Calculated properties

Formula	Symmetry	System	Method	Remark	Result
cubic Y2O3	Ia-3	Ca dopant on an Y site complexed with a Ca dopant on an Y site (Ca(Y)–Ca(Y)), in its lowest form at each charge	DFT (r2SCAN)	the pair may not be bound; not checked against measurements	(2-/0) transition level above the valence band 0.28 eV; pressure coefficient of the (0/-2) charge transition level with respect to the valence band edge -1 meV/GPa; pressure derivative of the (0/-2) level depth below the conduction-band minimum 29 meV/GPa
zircon-type ZrSiO4	-	vanadium dopant on a Zr site	r2SCAN with HSE06 band edges	less sure for a partly filled d or f shell; the host's gap may be too narrow; this method missed its lab check	(0/+) donor level above the valence band 1.80 eV; (0/+) donor level below the conduction band 4.65 eV; (-/0) acceptor level above the valence band 2.91 eV; (-/0) acceptor level below the conduction band 3.54 eV; (2-/-) double acceptor level above the valence band 5.12 eV; (2-/-) double acceptor level below the conduction band 1.33 eV
4H-SiC	-	vanadium dopant on a Si site complexed with a Sc dopant on a Si site, on the quasi-cubic site of Si and the quasi-cubic site of Si, net spin 1 μB at charge -1 and 2 μB at charge -2	HISS	the pair isn't bound at some charges; this method missed its lab check	(2-/-) double acceptor level above the valence band 2.74 eV; (2-/-) double acceptor level below the conduction band 0.94 eV
alpha-Al2O3	-	K dopant on an Al site (K(Al))	hybrid DFT (HSE06)	the host's gap may be too narrow	(+/2+) double donor level above the valence band 0.32 eV; (+/2+) double donor level below the conduction band 7.80 eV; (0/+) donor level above the valence band 1.49 eV; (0/+) donor level below the conduction band 6.63 eV; (-/0) acceptor level above the valence band 1.77 eV; (-/0) acceptor level below the conduction band 6.35 eV
Al adatom (on Se face) on free-standing Janus 2H-WSSe monolayer	-	-	dielectric-dependent range-separated hybrid r2SCAN	such values missed their lab check	(0/+) donor level above the valence band 1.78 eV; (0/+) donor level below the conduction band 0.98 eV; charge-state transition energy E(+1/0) on the absolute vacuum scale -4.33 eV
monoclinic ZrO2	P21/c	Sr on Zr's site next to Ti on Zr's site, in its lowest form at each charge	hybrid DFT (HSE06)	the pair may not be bound; not checked against measurements	(3-/2-) triple acceptor level above the valence band 4.40 eV; pressure coefficient of the (-2/-3) charge transition level with respect to the valence band edge 18 meV/GPa; pressure derivative of the (-2/-3) level depth below the conduction-band minimum -22 meV/GPa
orthorhombic MgZnO2	Pmc2_1	Cl interstitial defect (Cl(i)), an ordered alloy	r2SCAN with HSE06 band edges	a lower state may be missing; a charge may not be stable; the host's gap may be too narrow; the carriers probably lie mostly on the host's atoms; the guest may have taken a host atom's site	(0/+) donor level above the valence band 2.28 eV; (0/+) donor level below the conduction band 1.58 eV; (-/0) acceptor level above the valence band 2.34 eV; (-/0) acceptor level below the conduction band 1.52 eV
interstitial Ir in amorphous AlN	-	mean over cells' lowest sites	HSE06 on r2SCAN geometries	not checked against measurements; a learned potential made the glass	(0/+) donor level above the valence band 1.44 eV; (-/0) acceptor level above the valence band 1.98 eV
rock-salt MgO	-	missing O atom complexed with a Ti dopant on a Mg site (v(O)–Ti(Mg)), in its lowest form at each charge	hybrid DFT (HSE06)	not checked against measurements	(-/0) acceptor level above the valence band 6.28 eV; pressure coefficient of the (0/-1) charge transition level with respect to the valence band edge 24 meV/GPa; pressure derivative of the (0/-1) level depth below the conduction-band minimum 40 meV/GPa
α-Si3N4	P31c	Ce on Si's site, on the 6c site with 4 N neighbours at a mean 1.74 Å	r2SCAN with HSE06 band edges	less sure for a partly filled d or f shell; the carriers may be the host's own; a charge may not be stable; the host's gap may be too narrow; not checked against measurements	(+/2+) double donor level above the valence band 0.81 eV; (+/2+) double donor level below the conduction band 5.32 eV
cubic Sc2O3	Ia-3	Ar interstitial defect (Ar(i))	DD-RSH-CAM	the carriers may be the host's own; a lower state may be missing; the guest may have taken a host atom's site; the host's gap may be too wide; this method missed its lab check	(0/2+) transition level above the valence band 2.27 eV; (0/2+) transition level below the conduction band 5.01 eV
zinc-blende InP	-	P-on-In antisite defect complexed with a C dopant on a P site (P(In)–C(P)), in its lowest form at each charge	hybrid DFT (HSE06)	-	(0/+) donor level above the valence band 1.28 eV; pressure coefficient of the (+1/0) charge transition level with respect to the valence band edge 34 meV/GPa; pressure derivative of the (+1/0) level depth below the conduction-band minimum 54 meV/GPa
cubic MgZn7Se8	F-43m	Mo interstitial defect (Mo(i)), an ordered alloy	r2SCAN with HSE06 band edges	a lower state may be missing; less sure for a partly filled d or f shell; an unsure finite-size correction; the host's gap may be too narrow	(2+/3+) triple donor level above the valence band 0.74 eV; (2+/3+) triple donor level below the conduction band 1.76 eV
hexagonal GaN	-	Fe interstitial defect (Fe(i)), net spin 5 μB at charge +3 and 4 μB at charge +2	hybrid DFT (HSE06)	-	(2+/3+) triple donor level above the valence band 0.16 eV; (2+/3+) triple donor level below the conduction band 3.05 eV
Ge4Se3S	P-1	interstitial Mn, an ordered alloy	r2SCAN+rVV10 with HSE06 band edges	a lower state may be missing; less sure for a partly filled d or f shell	(+/2+) double donor level above the valence band 0.67 eV; (+/2+) double donor level below the conduction band 0.79 eV; (0/+) donor level above the valence band 0.93 eV; (0/+) donor level below the conduction band 0.53 eV
monoclinic InGaZnO4	P2/m	missing Ga atom complexed with a Zn-on-Ga antisite defect (v(Ga)–Zn(Ga)), with its cations ordered, net spin 3 μB at charge +1 and 2 μB at charge 0, in a metastable form at charge +1	DD-r2SCAN	the same atoms are lower as another defect	(0/+) donor level above the valence band 1.05 eV; (0/+) donor level below the conduction band 3.04 eV